1. SnGeO4 [P-421m], Bi substituting for Sn, 1 in 4: vdW-DF2 (remark: doubtful: it includes the strain energy of another functional's geometry) substitution energy E_sub 2.3 eV
2. trigonal Al2Ga2N3P [P3m1], (11-20) surface plane, 6.6 Å film: LDA electron affinity 4.1 eV
3. orthorhombic nickel monosilicide (NiSi) [Pmmn], (100) surface plane, 7.4 Å film: r2SCAN (remark: doubtful: it includes the strain energy of another functional's geometry) surface energy γ 1.7 J/m²
4. orthorhombic ordered Ga0.25Al0.75N [Pmc21], In dopant on an Al site (InAl) (site 1 of 3), 1 in 12: PBE unit cell dimension a 3.177 angstrom, b 11.00 angstrom, lattice parameter c 5.132 angstrom, mean dopant–neighbour distance over the 4 closest atoms 2.115 angstrom, relative change in volume per atom 2.773 %
5. orthorhombic Pd3Rb2Se4 [Fddd], (010) surface plane, 8.3 Å film: PBEsol surface energy γ 0.8 J/m²
6. tetragonal ordered W0.75Mo0.25O3 [P4mm]: PBE theoretical occupied-unoccupied gap 0.185 eV, theoretical maximum bandgap in the neighbourhood of the Fermi energy 0.205 eV
7. hexagonal dihafnium sulfide (Hf2S) [P63/mmc], (10-10) surface plane, 11.6 Å film: PBEsol workfunction 4.0 eV
8. tetragonal ordered PbTe0.5S0.5 [P4/mmm], (110) surface plane, 12.6 Å film: LDA (VWN) (remark: doubtful: it includes the strain energy of another functional's geometry) surface energy γ 0.2 J/m²
9. HfTi2N3 [Immm]: PBE (remark: doubtful: it includes the strain energy of another functional's geometry) E_f -1.7 eV per atom
10. rhombohedral zirconium carbide (ZrC) [R3m], neutral Zr self-interstitial (Zr_i), 28-atom cell, C-rich: LDA (remark: doubtful: it includes the strain energy of another functional's geometry) defect formation energy 1.9 eV
11. hexagonal ordered Hf0.25Zr0.75 [P-6m2], (11-20) surface plane, 4.8 Å film: PBE theoretical energy gap 0.0 eV
12. orthorhombic FeCo [Cmmm], (010) surface plane, 10.0 Å film: PBEsol surface energy γ 2.6 J/m²
13. orthorhombic Al2TaTi [Pmmm], neutral vacant Ta site (VTa), 32-atom cell, from the pure elements: PBEsol defect formation energy 1.7 eV
14. wurtzite magnesium telluride [P63mc], Ga dopant on a Mg site (GaMg), 1 in 18: PBE substitution energy E_sub 1.9 eV
15. monoclinic ordered Ta0.5Nb0.5Al3 [C2/m], Hg dopant on an Al site (HgAl) (next to 8 Al, 2 Nb and 2 Ta), 1 in 36: SevenNet-0 (machine-learned potential) substitution energy E_sub 1.4 eV
16. HfTaSe4 [C2/m], sheet, 2 layers: LDA cleaving energy 0.3 J/m²